DFT results

1. PdCuSn4 (P4/mmm): mBEEF electronic density of states near the Fermi level (within about 0.2 eV) 0.319 states/eV per atom
2. W2Co2NiRh (C2), -0.8% biaxial strain in the (001) plane: SG4 electronic density of states near the Fermi level (within about 0.2 eV) 1.052 states/eV per atom
3. NiGe (C2/m), (001) biaxial strain, ε = +0.5%: BEEF-vdW electronic density of states near the Fermi level (within about 0.2 eV) 0.394 states/eV per atom
4. Ir7Al (I4/mmm): r²SCAN electronic density of states near the Fermi level (within about 0.2 eV) 0.739 states/eV per atom
5. HfTaSeTe3 (Pm), (001) biaxial strain, ε = +1%: rVV10 electronic density of states near the Fermi level (within about 0.2 eV) 0.510 states/eV per atom, strain energy E_s 1.798 meV/atom, mean biaxial stress (tension positive) 0.937 GPa
6. CoNi3 (P-6m2), (0001) biaxial strain, ε = +1%: HSE (remark: doubtful: the average over energy may be far from the value at the Fermi level itself, and can even change the other way) electronic density of states near the Fermi level (within about 0.2 eV) 0.464 states/eV per atom
7. 1T-PtTe2, (0001) biaxial strain, ε = +1%: r²SCAN electronic density of states near the Fermi level (within about 0.2 eV) 0.393 states/eV per atom, strain energy E_s 2.592 meV/atom, mean biaxial stress (tension positive) 1.569 GPa
8. Ni3Sb (P6_3/mmc): PBEsol+SOC electronic density of states near the Fermi level (within about 0.2 eV) 0.762 states/eV per atom
9. Sc4Te3Se (Cmmm), [100] axis strained uniaxially by +2.4%: LDA electronic density of states near the Fermi level (within about 0.2 eV) 0.654 states/eV per atom
10. MgMoF6 (R-3): r²SCAN electronic density of states near the Fermi level (within about 0.2 eV) 0.884 states/eV per atom, spin polarization around the Fermi energy 100 %, maximum atom-resolved spin moment 1.734 Bohr magnetons
11. LaCe2SnO (P4/mmm): r²SCAN electronic density of states near the Fermi level (within about 0.2 eV) 1.322 states/eV per atom, spin polarization around the Fermi energy 37.44 %, maximum atom-resolved spin moment 0.961 Bohr magnetons
12. Ti3GeO (Cmcm): r²SCAN electronic density of states near the Fermi level (within about 0.2 eV) 0.469 states/eV per atom
13. FeIrPtGa (F-43m): optB88-vdW electronic density of states near the Fermi level (within about 0.2 eV) 1.036 states/eV per atom, mean Fermi velocity ⟨v_F⟩ 2.111 10⁵ m/s, spin polarization around the Fermi energy -69.50 %, maximum atom-resolved spin moment 2.949 Bohr magnetons
14. Cr2FePtNi2 (P4mm): MS1 electronic density of states near the Fermi level (within about 0.2 eV) 0.818 states/eV per atom, spin polarization around the Fermi energy 11.12 %, maximum atom-resolved spin moment 2.852 Bohr magnetons
15. TiInSn (Cmcm): GGA-PBEsol electronic density of states near the Fermi level (within about 0.2 eV) 0.616 states/eV per atom
16. LaAuZnAs2 (P3m1): r²SCAN electronic density of states near the Fermi level (within about 0.2 eV) 0.047 states/eV per atom
17. CrVCo4Al2 (R-3m): GGA-PBEsol electronic density of states near the Fermi level (within about 0.2 eV) 0.587 states/eV per atom, spin polarization around the Fermi energy 96.78 %, maximum atom-resolved spin moment 1.858 Bohr magnetons
18. Ru2TiNiAl4 (P4mm): r²SCAN electronic density of states near the Fermi level (within about 0.2 eV) 0.552 states/eV per atom
19. A15 Nb3Si (Pm-3n), (111) biaxial strain, ε = +2.4%: HSE electronic density of states near the Fermi level (within about 0.2 eV) 0.908 states/eV per atom
20. Ta3SnGe5 (C2): HSE electronic density of states near the Fermi level (within about 0.2 eV) 0.312 states/eV per atom
21. Ir2CoAl4 (P4/mmm), in the Cu2CoAl4 lattice: MS1 electronic density of states near the Fermi level (within about 0.2 eV) 0.329 states/eV per atom, spin polarization around the Fermi energy 39.50 %, maximum atom-resolved spin moment 0.738 Bohr magnetons
22. Nb2In (I4/mmm): GGA-PBEsol electronic density of states near the Fermi level (within about 0.2 eV) 0.889 states/eV per atom, mean Fermi velocity ⟨v_F⟩ 3.302 10⁵ m/s, modulus of rigidity (Hill average) 67.03 GPa, Hill-averaged Young's modulus 174.2 GPa, elastic tensor component C11 213.3 GPa, elastic tensor component C12 146.5 GPa
23. Fe4CoIn2 (R-3m): LDA electronic density of states near the Fermi level (within about 0.2 eV) 0.684 states/eV per atom, spin polarization around the Fermi energy -17.85 %, maximum atom-resolved spin moment 2.424 Bohr magnetons
24. Pb2Si2CGe3 (Cmm2), in the Sn2Si2CGe3 lattice: SOGGA electronic density of states near the Fermi level (within about 0.2 eV) 0.301 states/eV per atom